DFT results

Crystal & Case & Method & Remark & SAM formation energy per molecule vs the unfunctionalized surface and gas-phase precursor (negative if exothermic) [eV] \\
\hline
pristine (100) facet of Cu & ordered monolayer of the thiol C18H38S (R-SH → RS* + ½ H2, R = octadecyl), 3.94 molecules/nm², 1 per cell & optB88-vdW on rev-vdW-DF2 geometries & not checked against measurements; without the metal adatoms that real thiolates bind & -3.50 \\
(0001)-oriented α-Al$_{2}$O$_{3}$ with a hydroxylated surface (15.3 bridging OH sites/nm²) & ordered monolayer of the silanetriol C12H12O3Si (O-H* + R-Si(OH)3 → O-Si(OH)2R* + H2O, R = biphenyl-4-yl), 5.11 molecules/nm², 2 per cell & BEEF-vdW on rev-vdW-DF2 geometries & not checked against measurements; the silanes aren't cross-linked & 1.23 \\